Computed values

Calculations on Sn impurity in purple plague (Fm3̄m, cubic) (element-rich limits at μ_i = μ_i(pure element) or where a vacancy formation energy reaches zero, other compounds neglected) with RPBE on r2SCAN geometries (remark: the same calculation in r2SCAN missed its lab check) yield a Q (V_Al mechanism, equilibrium, Au-rich, from the most stable site) of 1.39 eV and an Al-rich equilibrium activation enthalpy of diffusion via V_Al, with its most stable site as the zero of energy of 2.01 eV.